Calculations on the splitting of surface-bound SiH<sub>3</sub>Cl into adsorbed SiH<sub>3</sub> and one chlorine adatom on the silicon-terminated (112) face of tetragonal WSi<sub>2</sub> precovered with 12.9 oxygen atoms per square nanometer (slab cell with a surface area of 1.24 nm²) with r2SCAN+rVV10//rev-vdW-DF2 (remark: not checked against measurements; the surface itself rearranges; it may split as it lands; may include a further rebuilding of the surface) yield a ΔE<sub>r</sub> (each adsorbed species calculated separately) of -0.47 eV.
With HSE06-D3(BJ)//r2SCAN+rVV10, we obtain for the ligand transfer F* + SiHCl(CH3)2 → H* + SiFCl(CH3)2, which hands H to a top Zr atom (originally bonded to 5 F and 3 O) on F-terminated m-ZrO<sub>2</sub>(-111) (18.0 F nm⁻²) (1.33 nm² slab cell) (remark: not checked against measurements; the product has a lower form; the starting site has a lower form; the surface is metastable, as it has a lower form) an E<sub>rxn</sub>, isolated reactants to isolated products of 0.72 eV and a desorption energy (E<sub>des</sub>) of the gas-phase product of 0.72 eV.
With HSE06-D3(BJ)//r2SCAN+rVV10 with a CCSD(T) cluster correction, we obtain for the etch step (*N)2SiF2 + HCl(g) → (*N)SiClF2 + *NH (HCl breaking the Si-N back bond; once the site has reacted with 1 HF; the site also has a dative bond to *NH2) on β-phase Si<sub>3</sub>N<sub>4</sub> (0001) surface functionalized with fluorine at 6.0 atoms/nm² and NH at 6.0 groups/nm² (A<sub>cell</sub> = 1.50 nm²) (remark: not checked against measurements; other bonds change too) a product energy minus the sum of the isolated reactant energies of -0.92 eV.
Calculations on the reaction Al(Me-amd)(CH3)2* → Al(Me-amd)(CH3)* + CH3* on Al/Cu-terminated θ-CuAl2(101) (Me-amd: N,N'-dimethylacetamidinate) with RPBE//rev-vdW-DF2 (remark: this method puts whole depositions too far uphill) yield a ΔE<sub>r</sub> (each adsorbed species calculated separately) of -0.29 eV.
Calculations on the reaction SnCl2(g) → SnCl2* (addition to dangling bonds; the Sn atom bridges the two sites) at the two atoms of one dimer (bare Ge and bare Ge) on otherwise Cl-terminated Si(001)-(2×1) (A<sub>cell</sub> = 2.36 nm²) with RPBE//r2SCAN+rVV10 (remark: not checked against measurements) yield an E<sub>rxn</sub> of the product vs. separated reactants of 0.07 eV.
Calculations on the reaction AlMe2* → AlMe* + Me* (further dissociation; following AlMe3 → AlMe2* + Me*; the grafted Al is bonded to four Ta of the surface) on bare Ta(110) (1.23 nm² cell) with rev-vdW-DF2//r2SCAN+rVV10 (remark: not checked against measurements; the initial surface has a lower form) yield a reaction energy of -0.30 eV and a reaction energy to the product, at the best site found of -0.66 eV.
With r2SCAN on r2SCAN+rVV10 geometries, we obtain for the reaction B-N + CH3OH → B-OCH3 + H-N of one molecule with one B-N bond in amorphous SiBCN containing 8 atomic percent hydrogen (modeled as Si<sub>28</sub>B<sub>24</sub>N<sub>54</sub>C<sub>8</sub>H<sub>10</sub>) (one scissile bond of 1.47 Å chosen for a low-energy product, 3 N around the attacked B, 3 B around the leaving N at 96° and 118° to the scissile bond) (remark: the same calculation in r2SCAN+rVV10 missed its lab check on reaction energies; the glass is a bond-switching model; this glass's gap and easiest reactions may be those of defects; the molecule splits at another bond first; the attacked bond doesn't fully break) an E(product) − E(empty glass) − E(free molecule) of -2.12 eV.
With optB88-vdW//rev-vdW-DF2, we obtain for the SiH<sub>3</sub>SiHSiH<sub>3</sub>–H bond-breaking step Si<sub>3</sub>H<sub>8</sub>* → SiH<sub>3</sub>SiHSiH<sub>3</sub>* + H* on Si-terminated t-MoSi<sub>2</sub>(112) with 1.8 C<sub>6</sub>H<sub>6</sub> nm⁻² preadsorbed (slab cell with a surface area of 1.65 nm²) (remark: not checked against measurements; an adsorbed state may be short-lived) a ΔE<sub>r</sub> (each adsorbed species calculated separately) of -0.77 eV.
Calculations on the etch step (*O)2SiF2 + ClF3(g) → (*O)SiF3 + *OClF2 (ClF3 breaking the Si-O back bond; once the site has reacted with 1 HF) on F/α-cristobalite SiO<sub>2</sub>(101) at a coverage of 4.9 nm⁻² (A<sub>cell</sub> = 1.63 nm²) with RPBE//r2SCAN+rVV10 (remark: not checked against measurements) yield a product energy relative to the separated reactants at the best site found of 0.29 eV.
With optB88-vdW//rev-vdW-DF2, we obtain for the reaction CH3C(O)CHC(CH2)O* → CH3C(O)CHCCH2* + O* on Si-terminated IrSi(011) (axes b < a < c) precovered with 15.3 Si per nm² (1.57 nm² cell) (remark: not checked against measurements; the surface itself rearranges; an adsorbed state may be short-lived; the layer is metastable) a ΔE<sub>r</sub> (each adsorbed species calculated separately) of -1.15 eV.
With PBE0-D3(BJ) on r2SCAN+rVV10 geometries, we obtain for the reaction Si-O + CH3OH → Si-OCH3 + H-O of one molecule with one Si-O bond in H-free amorphous silicon oxycarbide with 9 at.% C (Si<sub>42</sub>C<sub>10</sub>O<sub>64</sub> model) (cleavage of one 1.68 Å bond chosen for a low-lying product, between an attacked Si bonded to 3 O and 1 C and a leaving O bridging 2 Si at an angle of 125°) (remark: the same calculation in r2SCAN+rVV10 missed its lab check on reaction energies; the glass is a bond-switching model) an E(product) − E(empty glass) − E(free molecule) of -1.84 eV.
With optB88-vdW//rev-vdW-DF2, we obtain for the reaction HCHO* → HCO* + H* on Al-terminated NiAl(100) (remark: not checked against measurements) a ΔE<sub>r</sub> (each adsorbed species calculated separately) of -0.35 eV.